Compound & Symmetry & System & Theory & Remark & Result \\
\hline
Ga3BNP3 & Cm & - & MACE-MPA-0 (machine-learned potential) & - & average volume per atom 16 A^3/atom \\
monoclinic GeSi5 (001) surface & P2/c, monoclinic & H-passivated thin film, t = 4.1 Å & LDA & - & ionization energy 5.8 eV \\
BaSrMgTaO6 & F-43m & neutral Mg-on-Sr antisite, 40-atom cell, from the pure elements & HSE06 & doubtful: it includes the strain energy of another functional's geometry & ΔEf 2.4 eV \\
orthorhombic In4NP2As & Amm2, orthorhombic & neutral O interstitial (O_i), calculated in a cell of 32 atoms & PBEsol+D3(BJ) & - & calculated energy separation between the highest filled and lowest empty states 0.000 eV \\
tetragonal In2SSe2 & I4_1md, tetragonal & Cd-for-In substitution (Cd_In), sublattice concentration 1/12 & PBEsol & - & calculated energy separation between the highest filled and lowest empty states 0.000 eV \\
orthorhombic WPt & Amm2, orthorhombic & neutral W vacancy defect (v_W) (next to 8 Pt and 4 W), calculated in a cell of 36 atoms & PBEsol & - & density of electronic states g(E) within roughly 0.4 eV on either side of the Fermi level 0.690 states/eV per atom \\
LaSc2NO2 & P-3m1 & (11-20) surface, 6.4 Å film & r2SCAN & - & work function Φ 2.6 eV \\
tetragonal YRhInGa4 & P4/mmm, tetragonal & - & PBEsol & - & density of electronic states g(E) within roughly 0.4 eV on either side of the Fermi level 0.298 states/eV per atom \\
hexagonal CaZn2 & P6_3/mmc, hexagonal & neutral Zn vacancy defect (v_Zn) (12-fold site), calculated in a cell of 36 atoms & vdW-DF2 & - & density of electronic states g(E) within roughly 0.4 eV on either side of the Fermi level 0.500 states/eV per atom \\
tetragonal AgCu9 & P4/m, tetragonal & - & EAM (force field) & - & average volume per atom 12 A^3/atom \\
orthorhombic TaWMo4 (100) surface & Cmmm, orthorhombic & slab thickness = 6.7 Å & MS-PBEl & - & calculated Eg 0.0 eV \\
rhombohedral Sr2TlSbO6 & R-3, rhombohedral & neutral O vacancy defect (v_O), calculated in a cell of 30 atoms & r2SCAN & - & average nearest-neighbor outward relaxation at the defect site -0.159 Å; largest displacement magnitude among host-lattice atoms 0.617 Å \\